[PBE+D3(BJ)] Ga2TeSe [P3m1], sheet, 4 layers (remark: doubtful): IP = 4.24 eV
[HSE06 hybrid DFT] Pt3SeS5 [No. 146], 2D slab, 2 ML (remark: doubtful): IP = 6.12 eV
[DFT (PBEsol)] cubic silver oxide(111) surface, film thickness 10.9 Å: IP = 5.03 eV
[r2SCAN meta-GGA] BiSbSeTe2 [No. 10], 2D slab, 1L: IP = 5.29 eV
[r2SCAN meta-GGA] lautite (CuAsS) [Pnma], (100) surface, 11.2 Å film: IP = 4.36 eV
[vdW-DF2] 2H-zinc sulfide(11-20) surface, film thickness 3.8 Å: IP = 6.68 eV; vs experiment: ZnS (phase not stated): ionisation energy 7.5 eV
[r2SCAN meta-GGA] 2H-zinc selenide(10-10) surface, film thickness 10.5 Å: IP = 5.93 eV; vs experiment: ZnSe (F-43m): ionisation energy 6.76 eV
[HSE06 hybrid DFT] Ga2SeS [No. 156], 2D slab, 1L (remark: doubtful): IP = 6.74 eV